DFT results

* zinc-blende GaP, titanium dopant on a gallium site, charge 0, spin 1/2, about D2 symmetry, nucleus: Ti with 4 P at 2.42 to 2.43 Å, part of the defect and with the most spin: HSE Voronoi spin population of the atom 0.942 electrons, local s-channel spin population (PAW-sphere projection) 0.009 electrons, site-projected net spin of p character (PAW sphere) 0.005 electrons, d contribution to the site's PAW-sphere spin magnetisation 0.818 electrons
* H-passivated 2×1 Si(100) surface with each dimer atom capped by a single H, one impact of a neutral 5 eV H atom, θi = 0°, b = 1.92 Å from Si at −1.2 Å and 0.14 Å from Si at −2.5 Å relative to the top, T_slab = 0 K, at max force on the projectile: r2SCAN molecular dynamics (remark: one trajectory, not a mean) force F exerted on the projectile 25.9 eV/Å, instantaneous distance of the projectile from the nearest silicon atom 1.01 angstrom, vertical distance of the projectile below the host's top atom (negative above it) 1.47 angstrom, kinetic energy of the projectile 0.19 eV
* amorphous phase of In-Ga-Zn-O with 2:1:3 cation stoichiometry, Zn atom (bonded to 4 O; 3.82 Å from the defect) at an O vacancy (charge 0; the missing O was bonded to 2 In and 1 Zn; nearest metals Zn at 1.3 Å, In at 2.1 Å, In at 2.2 Å, Ga at 2.9 Å and Ga at 3.0 Å): HSE06 on r2SCAN geometries (remark: such values missed their lab check; a learned potential made the glass) C_Q (e²qQ/h) of ⁶⁷Zn 21.0 MHz
* vanadium on Zr's site in free-standing monolayer ZrNCl (β): rev-vdW-DF2 (remark: such values missed their lab check) donor level (+1/0) above Ev 1.41 eV, donor ionization energy (+1/0) 0.51 eV, (+1/0) transition level referenced to vacuum -5.47 eV, acceptor ionization energy (0/−1) 1.99 eV, acceptor level (0/−1) below Ec -0.07 eV, (0/-1) transition level referenced to vacuum -4.89 eV
* Ag(111) (clean surface), ordered monolayer of the alkyne C12H5F17 (R-C≡CH → RCC* + ½ H2, R = 1H,1H,2H,2H-perfluorodecyl), packing density 2.32 molecules/nm², 1 per supercell: r2SCAN+rVV10 on rev-vdW-DF2 geometries (remark: this kind of calculation missed its lab check; such changes were mostly too negative) ΔΦ 0.06 eV
* α-cristobalite SiO2(101) with 4.9 single silanols per nm², band of the Si-O stretch of O bonded to Si and Ta (mixed with the Ta-O stretch of O bonded to Si and Ta; one mode per cell) at the reacting site after the step Ta-O-H* + HfCl4 → Ta-O-HfCl3* + HCl (earlier: TaCl5 binds at O-H and loses Cl as HCl, then H2O replaces the grafted group's Cl with OH, releasing HCl (four times)), 1.6 nm² cell: GGA-PBEsol (remark: not checked against measurements; the product may have lower forms; rough, from few k-points) in-plane IR intensity per cell (x + y) 44 km/mol
* cubic OsSi (Pm-3m), free-standing 1.46 nm thick (110) film, conduction along [001] at 300 K, 7 atomic planes thick: r²SCAN (remark: not checked against measurements) ballistic conductance divided by width (Gb/W) 11.9 G₀/nm, ballistic conductance per unit cross-sectional area 0.632 ×10¹⁵ S/m², area-normalized ballistic conductance relative to bulk 1.46, σ/σ_bulk in the constant relaxation time approximation with τ = τ_bulk 0.862
* antipolar Pbca ZrO2 co-doped with 3.12% Y on the cation sublattice and 1.56% H on the anion sublattice, fully relaxed Zr31YO63H supercell, one special quasi-random structure: HSE06 on r2SCAN+rVV10 geometries (remark: not checked against measurements) ΔE relative to the polar Pca2_1 phase -5.2 meV per formula unit